1. dihafnium sulfide (Hf₂S) [P6₃/mmc], neutral N interstitial, periodic cell with 24 atoms: DFT-PBEsol max. displacement of host atoms 0.098 angstrom
2. Ti5CN4 [I4/m]: DFT-PBE length of lattice vector a 6.748 angstrom, lattice parameter c 4.262 angstrom